Computed values

MACE-MPA-0 (machine-learned potential) gives tetragonal OsK3S4 in I4/mmm, No. 139 (remark: doubtful: it relaxed to a cell whose proportions differ from the given one's by over 8%) an incompressibility of 21 GPa.

PET-OMat-S (machine-learned potential) predicts that BaGd2S3 in C2/m has an incompressibility of 65 GPa.

r2SCAN predicts that cubic WNb6Si in Pm-3, No. 200 has an incompressibility of 197 GPa.

PET-MAD-S 1.6 (machine-learned potential) predicts that rhombohedral In2B2P3Sb in R3m, No. 160 has an incompressibility of 82 GPa.

PBEsol gives tetragonal VLaS4 in I41/a, No. 88 an incompressibility of 67 GPa.

r2SCAN gives rhombohedral Zn3La4 in R-3, No. 148 an incompressibility of 43 GPa.

MACE-MPA-0 (machine-learned potential) predicts that FePd3Ag in Cmcm has an incompressibility of 149 GPa.

HSE06 gives TiPt6Sn in P4/mmm an incompressibility of 240 GPa.